{"formula": "tetragonal Cu2Al5", "sg": "I4/mmm", "xc": "MACE-MPA-0 (machine-learned potential)", "E_f [eV per atom]": -0.06}
{"formula": "orthorhombic CuNi5In2", "sg": "Amm2", "xc": "r2SCAN meta-GGA", "E_f [eV per atom]": -0.07}
{"formula": "trigonal GaSiO3", "sg": "P-31m", "xc": "PBEsol+D3", "remark": "doubtful: it includes the strain energy of another functional's geometry", "E_f [eV per atom]": -2.34}
{"formula": "orthorhombic Cs2IrOCl5", "sg": "Cmcm", "case": "(001) facet, slab thickness = 4.3 Å", "xc": "HSE06 hybrid DFT", "net spin moment [μ_B/atom]": 0.22}
{"formula": "tetragonal K4Ca4As3P", "sg": "I4mm", "xc": "MS0", "remark": "doubtful: it includes the strain energy of another functional's geometry", "excess enthalpy over a mechanical mixture of P4/nmm KCaAs and P4/nmm KCaP [meV per atom]": 0.860}
{"formula": "AlB2-type titanium diboride", "case": "P-on-B substitution (P_B), 1-in-16 replacement", "xc": "DFT-LDA", "remark": "doubtful: it includes the strain energy of another functional's geometry", "energy of substitution [eV]": 2.43}
{"formula": "triclinic CuZn2P2O8", "sg": "P-1", "case": "Mg-on-Zn substitution (Mg_Zn), 1-in-4 replacement", "xc": "LDA+U", "total spin moment per cell [μB]": 2, "highest spin moment of any atom [μB]": 0.678}
{"formula": "L12 NbRu3", "sg": "Pm-3m", "case": "Si substituting for Nb, 12.5% Si", "xc": "HSE06 hybrid DFT", "electronic density of states near the Fermi level (within about 0.4 eV) [states/eV per atom]": 0.831}
{"formula": "ScZrPtPd", "case": "film, in (110) orientation,, thickness ~9 Å, Cu replacing the outermost Pd atoms", "xc": "HSE06 hybrid DFT", "work function Φ [eV]": 3.52}
{"formula": "BaAl2Se4", "sg": "Cccm", "xc": "DSH", "computed bandgap energy [eV]": 4.71}
{"formula": "rhombohedral Ti2Te3", "sg": "R-3", "case": "neutral Ti vacancy (V_Ti) (8-fold site), supercell of 30 atoms, under tellurium-rich conditions", "xc": "HSE06 hybrid DFT", "remark": "doubtful: it includes the strain energy of another functional's geometry", "energy of formation [eV]": -1.06}
{"formula": "tetragonal SrNi2Si2", "sg": "I4/mmm", "case": "(101) facet, slab thickness = 7.5 Å", "xc": "HISS", "electronic density of states near the Fermi level (within about 0.2 eV) [states/eV per atom]": 0.340}